{"compound": "Pb3BrCl5", "system": "sheet", "method": "DFT-PBEsol", "remark": "doubtful: it includes the strain energy of another functional's geometry", "energy of mixing from PbBr2 and PbCl2 as such sheets [meV/atom]": 0.356}